DFT results

formula & symmetry & system & theory & theoretical band gap [eV] & observed \\
\hline
Rb$_2$CdSnTe$_4$ (rubidium cadmium tin telluride) & I$\bar{4}$2m & (100) slab, 4.4 Å thick film & HSE & 2.4 & - \\
Hg$_3$ZnSe$_4$ (mercury zinc selenide) & I$\bar{4}$2m & (100) slab, 9.0 Å thick film & GGA-PBEsol & 0.8 & - \\
Mn2Rh3Ge & - & (010) film, about 13 Å thick (on the ordered crystal's own axes), with Cr for the outermost Mn & HSE & 0.0 & - \\
Y2Zr2O7 & C2/m & - & GGA-PBEsol & 4.4 & - \\
YBiSe (yttrium bismuth selenide) & P4/nmm & (100) slab, 4.2 Å thick film & AM05 & 0.8 & - \\
NaLiAu$_2$Br$_4$ (sodium lithium gold bromide) & P2/m & - & RS-DDH & 4.8 & - \\
Pt-Ni-Zn compound PtNi$_6$Zn$_2$ & C2/m & (100) slab, 7.6 Å thick film & r²SCAN & 0.0 & - \\
Sr$_2$CrN$_3$ (strontium chromium nitride) & P$\bar{1}$ & - & TASK & 1.1 & - \\
CsPbIBr2 & Cmc21 & - & BEEF-vdW & 2.9 & - \\
KAg$_3$Te$_2$ (potassium silver telluride) & C2/m & (110) slab, 4.3 Å thick film & PBEsol+D3(BJ) & 2.0 & - \\
Ca2SnO4 & Pbam & (100) surface, 14.3 Å film & DFT-LDA & 1.8 & bulk Ca2SnO4 (Pbam): band gap = 5.05 eV \\
CaLaAgSe$_3$ (calcium lanthanum silver selenide) & P2$_1$/m & (001) slab, 17.9 Å thick film & N12-SX & 1.7 & - \\